Computed values

| compound | space group | system | method | remark | IP [eV] |
|---|---|---|---|---|---|
| orthorhombic LuDyS₃ | Pnma, No. 62 | (100)-oriented surface | DFT (r2SCAN) | 4f levels left out | 5.71 |
| RaUO4 | R-3m | (01-12) surface | r2SCAN+rVV10 | - | 5.40 |
| ZrTe5 | Cmcm | (010) surface | DFT (PBE) | - | 4.48 |
| trigonal YLiTe₂ | P-3m1, No. 164 | (0001)-oriented surface | r2SCAN+rVV10 | - | 3.75 |
| beta-UCdO₄ | - | (100)-oriented surface | r2SCAN+rVV10 | - | 7.08 |
| rhombohedral LaSCl | R-3m, No. 166 | (0001)-oriented surface | r2SCAN+rVV10 | - | 6.38 |
| monoclinic CuLaS₂ | P2₁/c, No. 14 | (11-1)-oriented surface | r2SCAN+rVV10 | - | 4.93 |
| trigonal TiBeN₂ | P-3m1, No. 164 | (0001)-oriented surface | r2SCAN+rVV10 | - | 6.29 |